Calculated properties

galena (PbS) (Fm-3m, No. 225), substitutional indium impurity at the lead site (InPb) | hybrid DFT (HSE06) | nearest-neighbor In-S distance (charge state +1): 2.65 Å | magnitude of the In displacement from its lattice site for defect charge +1: 0.00 Å | nearest-neighbor In-S distance (charge state -1): 3.07 Å | magnitude of the In displacement from its lattice site for defect charge -1: 0.01 Å
NiSi2 (Fm-3m), Pd migration by the interstitial mechanism | DFT (r2SCAN) | Bader charge on Pd in the most stable configuration: -1.30 e | μ(Pd) in the lowest-energy state: 0 μ_B | defect relaxation volume in the ground state: 15.3 Å³ | shortest Pd–Si interatomic distance in the most stable configuration: 2.43 Å | shortest Pd–Ni interatomic distance in the most stable configuration: 2.73 Å
shorted capacitor of tetragonal (P42/nmc) HfO2 (100) between O-ended RuO2(100) electrodes, 8 cation planes thick, clamped to the polar phase's lattice, pseudocubic indices, fourfold axis in the plane along the polar phase's long axis, rutile RuO2 strained to fit the film, abrupt single-domain model, planes counted from an interface, mean of both sides | r2SCAN+rVV10 (remark: not checked against measurements; the film's middle turned polar; an electrode reconstructed) | DOS at the Fermi level in cation layer 1: 0.052 per eV per cation | DOS at the Fermi level in cation layer 2: 0.00265 per eV per cation | DOS at the Fermi level in cation layer 3: 0.000265 per eV per cation | DOS at the Fermi level in cation layer 4: 1.75e-05 per eV per cation
aqueous conversion of [As(C2O4)(OH)2]⁻ (seesaw, singlet, ligand bound by 2 carboxyl O) to [As(C2O4)(OH)2]⁻ (trigonal pyramidal, singlet, ligand bound by 1 carboxyl O), ligand, in any protonation state: oxalate | r2SCAN-D4/SMD//B3LYP-D4 with no outer waters (remark: not checked against measurements) | Gibbs energy change under standard-state conditions at 25 °C: 2.9 kJ/mol
the reaction 5 MoH2Cp2(g) + Si3H8(g) → Mo5Si3(s) + 10 CpH(g) + 4 H2(g) | RPBE//rev-vdW-DF2 (remark: this method missed its lab check, putting depositions too far uphill) | reaction energy from total electronic energies: -3.87 eV | thermodynamic driving force as ΔG of reaction at 200 °C, each gas at 1 bar: -9.30 eV | thermodynamic driving force as ΔG of reaction at 300 °C, each gas at 1 bar: -10.47 eV | thermodynamic driving force as ΔG of reaction at 400 °C, each gas at 1 bar: -11.61 eV
rhombohedral perovskite LaAlO3, interstitial tungsten atom (W_{i}) | hybrid DFT (HSE06) (remark: a lower state may be missing; the guest may have taken a host atom's site; this method missed its lab check) | highest thermodynamically stable charge state: 6 e
2H-AlN, yttrium–nitrogen complex (Y_{Al}–N_{i}), charge 0, spin 1/2, about Cs symmetry, nucleus: Al with 4 N at 1.85 to 1.90 Å, 4.41 Å from the atom with the most spin, mean of 2 alike | DD-PBE0 on HSE06 geometries | ²⁷Al C_Q: 2.77 MHz | spin density integrated over the atom's Voronoi cell: 0.001 electrons
α-cristobalite SiO2(101) surface with 4.9 F atoms per nm², C atom (in C2H6N; bonded to 3 H and N; one of 2 alike) of reacted Zr(NMe2)4 (split into C6H18FN3Zr (with F from the slab, on O and Si) and C2H6N (on Si)), areal coverage of 0.61 per square nanometer | HSE06 ΔSCF on r2SCAN+rVV10 geometries (remark: its lab check passed, but had no case like this; other products may be lower) | C 1s binding energy (referenced to the vacuum level of the adsorbate-free surface, calibrated to one measured line): 291.84 eV
isolated Bi adatom on the clean, W-terminated WC(0001) surface | rev-vdW-DF2 (remark: the same calculation in r2SCAN+rVV10 missed its lab check on barriers) | E_d (hopping, easiest direction): 0.417 eV
diamond cubic Si (Fd-3m), Bi on Si's site next to Sb on Si's site, net spin 1 μB at charge +1 and 0 μB at charge 0 | HISS (remark: it has rearranged away from the named sites; the pair isn't bound at some charges; this method missed its lab check) | ε(+/0) − E_v: 1.14 eV | E_c − ε(+/0): 0.28 eV
a shorted capacitor of wurtzite Al0.67Sc0.33N (0001) between Pt(111) electrodes, 8 cation planes thick, ordered alloy with zigzag chains of the rarer cation, fcc Pt strained to fit the film, abrupt single-domain model, polarized from bottom to top, with one added N atom in the layer of cation plane 5 from the bottom, one per 55 Å², neutral cell, planes counted from the interface that the polarization points away from | r2SCAN+rVV10 (remark: not checked against measurements) | polar cation–anion offset (out of plane, cation plane no. 1): 0.46 Å | polar cation–anion offset (out of plane, cation plane no. 2): 0.54 Å | polar cation–anion offset (out of plane, cation plane no. 3): 0.54 Å | polar cation–anion offset (out of plane, cation plane no. 4): 0.55 Å | polar cation–anion offset (out of plane, cation plane no. 5): 0.52 Å | polar cation–anion offset (out of plane, cation plane no. 6): 0.47 Å
dissociation of adsorbed TaBr5 into TaBr4* and Br* on Si-terminated TaSi2(10-12) bearing 6.5 CH3 per nm², in-plane cell area 1.53 nm² | optB88-vdW//rev-vdW-DF2 (remark: the same calculation in rev-vdW-DF2 missed its lab check on clean surfaces' barriers; the surface itself rearranges; the saddle has no imaginary mode on a rigid slab; the layer rearranges into a higher form than its reference, and a lower one may exist; getting through the layer probably has a higher barrier) | activation energy (E_a) relative to the adsorbed reactant state: 0.57 eV
bare Mo(110) surface, band of the antisymmetric deformation of CH3 bonded to three Mo (mixed with the umbrella of CH3 bonded to three Mo; the lower in wavenumber of 2 such; one mode per cell) at the reacting site after the step Pt(MeCp)Me3 → Pt(MeCp)Me2* + Me*, in-plane cell area of 1.1 nm² | rev-vdW-DF2 (remark: such values missed their lab check in r2SCAN+rVV10; other bonds also changed, which the equation doesn't show; the product may have lower forms) | harmonic normal-mode frequency: 1190 1/cm
BAs (F-43m) with S replacing 1.56% of the As atoms (5.7×10²⁰ cm⁻³), periodic dopants in the neutral charge state, lattice vectors of the r2SCAN-relaxed undoped host | DFT (r2SCAN) (remark: not checked against measurements) | mean linear eigenstrain of the cell: -0.076 % | dopant lattice expansion coefficient β = (Δa/a)/N: -1.34 Å³ | calculated band gap change due to dopant-induced lattice strain alone: -0.002 eV
HfO2 (polar orthorhombic Pca2₁) doped with Mg on 3.12% of the cation sublattice and charge-balanced by vacancies on 1.56% of O sites, (001) epitaxial film, biaxial strain of +2%, alloy modelled by one Hf31MgO63 SQS, spatially uniform switching via a tetragonal structure | r2SCAN+rVV10 (remark: not checked against measurements; the tetragonal structure is no minimum here, so the path may pass by others) | total energy change on polarization reversal with the dopant configuration frozen: 8.5 meV per formula unit | P_s = ΔP/2 along the c axis: 43.0 μC/cm²
the transition state of the gas-phase protolysis PtCl2(CO)2 + H2O2 → Pt(OOH)Cl(CO)2 + HCl, singlet path | ωB97X-D3(BJ) | distance between the H and Cl atoms of the bond being made: 2.07 Å | Mayer bond order between the bond-forming H and Cl atoms: 0.15
Ru substituting for Ni at the (011) twin boundary in MnP-type NiSi, 1.51 solute atoms per nm² | DFT (PBEsol) (remark: not checked against measurements) | most-stable-site segregation energy, bulk NiSi same-site reference, negative when bound: -0.08 eV
pristine Ir(111), Cu atom (in C5H7CuO2; bonded to 2 O, and to 3 Ir of the surface) of the adsorbed product of the step Cu(acac)2 → Cu(acac)* + acac*, areal coverage of 0.98 per square nanometer | RPBE ΔSCF on r2SCAN+rVV10 geometries (remark: its lab check passed, but had no case like this; its calibration, in a metal, may not carry over; the product may have lower forms; less sure for a transition metal in a compound) | BE(Cu 2p3/2) relative to the Fermi edge with single-line experimental calibration: 931.72 eV
Al dopant on the Hf site at the 180° (010) domain wall in orthorhombic Pca2_1 HfO2, same tetragonal pattern either side, aligned polar layers, biaxial strain of -2% across the polar axis, charge state -1, defect position (0, 0, 0) relative to the non-polar parent cell, one defect per 52 Å² of wall | r2SCAN+rVV10 (remark: not checked against measurements; uncorrected for its images' field, which can attract the wall) | energy difference between the two domains (absolute value): 0.000 eV
sapphire (Al2O3), diffusion of the S_{O}-v_{O} complex, path: the lowest for long-range travel within one plane, charge 0 | DFT (r2SCAN) (remark: a doubtful electronic state; not checked against measurements) | barrier height for migration: 4.79 eV
amorphous GaZnO_x (Ga/Zn = 1/2), Zn atom (bonded to 4 O; 3.55 Å from the defect) at interstitial H (charge -1; as a hydroxyl; nearest metals Zn at 2.4 Å, Ga at 2.6 Å, Zn at 2.6 Å, Ga at 2.6 Å and Zn at 3.0 Å) | DFT (r2SCAN) (remark: not checked against measurements; a learned potential made the glass; metals trap two of the electrons, and in HSE06 such forms are almost never as stable as charge +1; without the cell's charged background, about 0.2 eV higher per unit of positive charge; with the core hole its sign may differ) | initial-state Zn 1s core-level binding energy shift relative to the Zn average in the defect-free film: -0.06 eV | initial-state contribution to the Zn 1s binding energy shift, referenced to the same atom with no defect present: 0.06 eV
water-induced Si–H scission in the Si model cluster SiH(SiH3)2-H under aqueous conditions, microsolvated by 6 additional waters, in pure water, associative channel | PBE0-D3(BJ)/SMD//B3LYP-D4 (remark: this method missed its lab check) | effective activation Gibbs energy at 25 °C (maximum rise above the lowest preceding minimum, reactants included): 99.5 kJ/mol | log10 of the per-bond transition state theory rate in s⁻¹ at 25 °C in pure H2O: -4.6
amorphous In-Ga oxide (In:Ga = 1:1), O atom (bonded to 3 In and 1 Ga at 1.97 to 2.27 Å), defect-free, quenched sample 7 | r2SCAN with semicore states (remark: such values missed their lab check; a learned potential made the glass) | oxygen-17 quadrupolar coupling C_Q: 1.18 MHz
amorphous InGaO_x (In/Ga = 1/5), O atom (bonded to 2 In and 2 Ga; 3.36 Å from the defect) at an O vacancy holding one H (charge +1; as H on metal; the missing O was bonded to 1 In and 2 Ga; nearest metals Ga at 1.7 Å, In at 2.1 Å, Ga at 2.3 Å, Ga at 3.2 Å and Ga at 3.4 Å) | HSE06 on r2SCAN geometries (remark: such values missed their lab check; a learned potential made the glass) | oxygen-17 quadrupolar coupling C_Q: 2.81 MHz